{"formula": "reaction Ni(CH2CHCH2)(Cp)* → Ni(cyclo[CCHCHCHCH])(CH2CHCH2)* + H* on Al/Ni-terminated NiAl(110) precovered with 4.3 C2H5 per nm²", "case": "surface cell area 0.94 nm²", "xc": "harmonic transition-state theory on optB88-vdW//rev-vdW-DF2", "remark": "the same calculation in rev-vdW-DF2 missed its lab check on clean surfaces' barriers; the layer rearranges into a higher form than its reference, and a lower one may exist; may be too fast, as any rise to the separated fragments isn't counted", "log10 of the forward rate constant in s⁻¹ (200 °C)": -0.7, "log10 of the forward rate constant in s⁻¹ (300 °C)": 1.5, "log10 of the forward rate constant in s⁻¹ (400 °C)": 3.1, "log10 of the reaction probability per collision from the gas (300 °C, if the layer doesn't block it)": -11.8}
{"formula": "individual magnesium adatom on the surface of monolayer 1T-HfS2", "xc": "PBEsol", "remark": "the same calculation in r2SCAN+rVV10 missed its lab check on metal adatoms", "adsorption energy from the free atom (negative if bound) [eV]": -1.750}
{"formula": "a-Ga-Zn-O (cation ratio Ga:Zn = 1:5)", "case": "Zn atom (bonded to 4 O; 2.59 Å from the defect) at interstitial H (charge +1; as a hydroxyl; nearest metals Zn at 2.4 Å, Ga at 2.5 Å, Zn at 2.6 Å, Zn at 2.6 Å and Zn at 2.8 Å)", "xc": "r2SCAN", "remark": "not checked against measurements; a learned potential made the glass; includes a lasting rearrangement of the glass; without the cell's charged background, about 0.2 eV higher per unit of positive charge; with the core hole its sign may differ", "initial-state Zn 1s binding-energy shift (relative to its element's mean in the defect-free film) [eV]": 0.18, "initial-state Zn 1s binding-energy shift (relative to the same atom without the defect) [eV]": 0.30}
{"formula": "wurtzite GaN", "case": "tin incorporated on the gallium sublattice adjacent to a hydrogen interstitial (Sn_Ga–H_i), net spin moment: 1 μB for charge +1, 0 μB for charge 0, metastable defect configuration for charge +1", "xc": "DD-r²SCAN", "remark": "one charge is never the lowest (negative U); such values missed their lab check", "vertical emission energy if radiative (electron capture at charge +1) [eV]": 1.16, "vertical photoionization energy (electron release from charge 0) [eV]": 3.16, "vertical emission energy if radiative (hole capture at charge 0) [eV]": 0.54, "vertical photoionization energy (hole release from charge +1) [eV]": 2.53}
{"formula": "substrate-free 1L 2H-MoTe2 with one Ga adatom", "xc": "r²SCAN+rVV10", "remark": "not checked against measurements", "formation energy when neutral (from solid Ga) [eV]": 1.64}
{"formula": "the gas-phase oxidative addition Rh(C2H4)(acac) + HF → RhH(C2H4)(acac)F", "case": "acac: acetylacetonate", "xc": "ωB97X-D3(BJ)", "remark": "a species has a lower, rearranged form", "reaction entropy at 298 K and 1 bar [J/(mol K)]": -141.8, "zero-point contribution to the reaction enthalpy [kJ/mol]": 6.5}
{"formula": "hydroxylated hexagonal La2O3(0001), with 10.0 OH per nm²", "case": "band of the bend of OH bonded to Hf and two La (the 3rd highest in wavenumber of 4 such; one mode per cell) at the reacting site before the step O-HfCl3* + H2O → O-HfCl2(OH)* + HCl (earlier: HfCl4 binds at O-H and loses Cl as HCl), 1.2 nm² cell", "xc": "rev-vdW-DF2", "remark": "not checked against measurements; one of several forms of this termination; less sure, as it couples to atoms that were held", "infrared intensity (per cell, field normal to the surface) [km/mol]": 15}
{"formula": "OH adsorbed on the MeCp-precovered Rh(111) surface (1.9 MeCp/nm²)", "case": "surface cell area 1.57 nm²", "xc": "rev-vdW-DF2", "remark": "this method missed its lab check on clean surfaces", "formation energy (against H2O(g) and H2(g)) [eV]": -0.02}
{"formula": "short-circuited RhAl(001)/wz-Zn0.67Mg0.33O(0001)/RhAl(001) heterostructure with each electrode terminated by its Al plane", "case": "8-cation-plane film, minority cations ordered in zigzag chains, CsCl-prototype RhAl strained to the film's in-plane lattice, single domain", "xc": "PBEsol with a finer k-mesh on r²SCAN+rVV10 geometries", "remark": "the same calculation in HSE06 missed its lab check; the electrode is strained by up to 5.8%; an interface reacted; a band edge is near the Fermi level in r2SCAN+rVV10, so carriers may spill into the film", "electron barrier (interface that the polarization points away from) [eV]": -0.92, "electron barrier (interface that the polarization points toward) [eV]": -0.40, "hole barrier (interface that the polarization points away from) [eV]": 2.53, "hole barrier (interface that the polarization points toward) [eV]": 2.00}
{"formula": "amorphous indium gallium zinc oxide with an atomic ratio of In:Ga:Zn = 4:1:1", "case": "H atom (neighbours In at 1.86 Å (which has 4 O), In at 2.02 Å (5 O); nearest O at 2.47 and 2.57 Å) at interstitial H (charge -1; as H on metal; nearest metals In at 1.9 Å, In at 2.0 Å, In at 2.7 Å, In at 2.9 Å and In at 3.5 Å)", "xc": "r2SCAN", "remark": "such values missed their lab check, which had only other elements; a learned potential made the glass; usually not the lowest form at this charge", "quadrupole coupling C_Q of ²H [MHz]": 0.037, "field-gradient asymmetry η": 0.82}
{"formula": "bixbyite In2O3", "case": "technetium incorporated on the indium sublattice (Tc_In), In site, CN = 6 (O), d_avg = 2.18 Å, M = 2 μB (q = +2), 3 μB (q = +1), metastable at q = +2", "xc": "HISS", "remark": "the host also self-traps holes; such barriers missed their lab check, and real ones can be far lower", "Marcus capture barrier (hole capture at charge +1) [eV]": 0.00}
{"formula": "AlSb", "sg": "F-43m, No. 216", "case": "palladium incorporated on the aluminum sublattice (Pd_Al)", "xc": "G0W0@r²SCAN + r²SCAN+rVV10 relaxation energies", "remark": "spin-orbit coupling matters here, and is left out; less sure for a partly filled d or f shell; a doubtful quasiparticle; not converged with the cell's size; not checked against measurements", "transition level above valence band (0/-1) [eV]": 0.84}
{"formula": "amorphous indium gallium zinc oxide with an atomic ratio of In:Ga:Zn = 1:2:1", "case": "O atom (bonded to 1 In, 2 Ga and 1 Zn; to 1 In, 1 Ga and 1 Zn without the defect; 2.60 Å from the defect) at interstitial H (charge -1; as H on metal; nearest metals Ga at 1.6 Å, Ga at 1.8 Å, Ga at 2.8 Å, In at 3.0 Å and Ga at 3.2 Å)", "xc": "r2SCAN", "remark": "not checked against measurements; a learned potential made the glass; usually not the lowest form at this charge; without the cell's charged background, about 0.2 eV higher per unit of positive charge; with the core hole its sign may differ", "initial-state O 1s binding-energy shift (relative to its element's mean in the defect-free film) [eV]": -0.29, "initial-state O 1s binding-energy shift (relative to the same atom without the defect) [eV]": -0.27}
{"formula": "alpha-quartz GeO2", "sg": "P3121", "case": "Y on Ge's site, charge -1", "xc": "r2SCAN", "remark": "such values missed their lab check", "initial-state O 1s binding-energy shift from the perfect crystal (mean over 2 atoms 2.1 Å from the defect's centre, the lower in value of 2 sorts there) [eV]": -2.09, "initial-state O 1s binding-energy shift from the perfect crystal (mean over 2 atoms 2.1 Å from the defect's centre, the higher in value of 2 sorts there) [eV]": -2.04, "initial-state O 1s binding-energy shift from the perfect crystal (mean over 2 atoms 3.3 Å from the defect's centre) [eV]": -0.36, "initial-state Ge 2p binding-energy shift from the perfect crystal (one atom 3.3 Å from the defect's centre) [eV]": -1.01, "initial-state Ge 2p binding-energy shift from the perfect crystal (mean over 2 atoms 3.4 Å from the defect's centre, the lower in value of 2 sorts there) [eV]": -1.07, "initial-state Ge 2p binding-energy shift from the perfect crystal (one atom 3.4 Å from the defect's centre, the higher in value of 2 sorts there) [eV]": -1.02}
{"formula": "underdense amorphous InGaZnO4 of density 4.75 g/cm³", "case": "O atom (of a hydroxyl; neighbours In at 2.24 Å (which has 6 O), In at 2.25 Å (6 O), In at 2.25 Å (5 O); H at 0.977 Å; 0.98 Å from the defect) at interstitial H (charge +1; as a hydroxyl; nearest metals In at 2.8 Å, In at 2.8 Å, Ga at 2.8 Å, In at 2.9 Å and Ga at 2.9 Å)", "xc": "r²SCAN with a full core hole", "remark": "such values missed their lab check; a learned potential made the glass", "shift of the onset of the O K-edge absorption (relative to the same atom without the defect) [eV]": 2.42, "shift of the centroid of the O K-edge absorption (relative to the same atom without the defect) [eV]": 1.01}
{"formula": "amorphous indium gallium zinc oxide with an atomic ratio of In:Ga:Zn = 1:3:6", "case": "O atom (bonded to 1 In, 1 Ga and 1 Zn; 2.74 Å from the defect) at an O vacancy holding two H (charge +2; as one H on metal and a hydroxyl; the missing O was bonded to 1 Ga and 3 Zn; nearest metals Ga at 1.6 Å, Zn at 2.1 Å, Zn at 2.1 Å, Zn at 2.6 Å and In at 3.4 Å)", "xc": "r2SCAN", "remark": "such values missed their lab check; a learned potential made the glass", "quadrupole coupling C_Q of ¹⁷O [MHz]": 5.07, "field-gradient asymmetry η": 0.37}
{"formula": "ZrO2, orthorhombic Pbca, antipolar, V_O site fraction 3.12%, uncompensated", "case": "constrained to polar-phase (001) (ε_biaxial = 0%), own most stable orientation, Zr32O62 per cell", "xc": "r²SCAN+rVV10", "volume per cation site [Å³]": 33.54, "mean in-plane stress (positive if tensile) [GPa]": 0.3}
{"formula": "H abstraction from adsorbed BHOC(CH3)(CHC(CH3)(O)), giving BOC(CH3)(CHC(CH3)(O))* + H*, on Ir(100)", "xc": "r²SCAN+rVV10//rev-vdW-DF2", "remark": "the same calculation in rev-vdW-DF2 missed its lab check; the saddle is mainly another motion than the bond's breaking", "activation barrier from the adsorbed reactant [eV]": 0.14}
{"formula": "SnSiSeTe in SnS-type monolayer form, Si and Te up, Sn and Se down", "case": "diagonal-displacement phase, variable-cell relaxed", "xc": "r2SCAN", "remark": "not checked against measurements; the gap closes away from the polar form, so it's sensitive to the k-mesh", "energy relative to the polar form [meV per 4-atom cell]": 42.52}
{"formula": "amorphous SiOₓ with x = 1.5 (modelled as Si44O66)", "case": "reaction Si-O + HCl → Si-Cl + H-O of one molecule with one Si-O bond, at one 1.63 Å bond picked as typical, with the attacked Si bonded to 3 O and 1 Si, and the leaving O to 2 Si at an angle of 146° to the bond", "xc": "transition-state theory on r²SCAN+rVV10", "remark": "not checked against measurements; the glass is a bond-switching model; rough, as the saddle's unstable mode wasn't resolved; the attacked bond doesn't fully break; no tunnelling or back reaction", "log10 of the prefactor in s⁻¹ (including the zero-point term, 900 °C)": 12.3}
{"formula": "CoCl adsorbed on (100)-oriented, Co/Si-terminated CoSi after prior adsorption of 6.8 CH3 per nm²", "case": "surface cell area 1.17 nm²", "xc": "rev-vdW-DF2", "remark": "this method missed its lab check on clean surfaces; the layer rearranges into a higher form than its reference, and a lower one may exist", "formation energy (against Co(s), HCl(g) and H2(g)) [eV]": -0.67, "change in adsorption energy from the clean surface (positive if weaker) [eV]": 0.17}
{"formula": "ordered ZnSe0.25S0.75", "sg": "P-43m, No. 215", "case": "fluorine interstitial (F_i), ordered alloy", "xc": "HSE06", "remark": "a lower state may be missing; this method missed its lab check", "highest stable charge [e]": 1, "lowest stable charge [e]": -1}
{"formula": "missing O atom with added Cl near the SiO2/Si3N4 interface", "case": "0.2 Å into the a-Si3N4 from interface 1", "xc": "HSE06", "remark": "one site in one model; not checked against measurements", "binding energy (positive if bound) relative to a free Cl atom (charge 0 before and after) [eV]": 1.21, "binding energy (positive if bound) relative to a free Cl atom (Fermi level at the VBM of amorphous Si3N4) [eV]": 3.70}
{"formula": "bare β-Ga2O3 (010) surface", "case": "C atom (bonded to H and 2 C, and to Ga of the surface) of intact adsorbed acetylacetone (enol), surface coverage 0.73 nm⁻²", "xc": "r²SCAN ΔSCF on r²SCAN+rVV10 geometries", "remark": "not checked against measurements; the surface is metastable, as it has a lower form; at best metastable, as a reacted form is lower; a bond of the surface opens", "core-level C 1s binding-energy shift (relative to C bonded to H and 2 C in gaseous Hacac) [eV]": -0.18, "initial-state part of the C 1s shift (relative to C bonded to H and 2 C in gaseous Hacac) [eV]": 1.27, "final-state (screening) part of the C 1s shift (relative to C bonded to H and 2 C in gaseous Hacac) [eV]": -1.45}